We ran DFT (PBEsol) on HfZrO₄ (Pban) and found that its energy relative to the P-4m2 order is -0.770 meV/atom.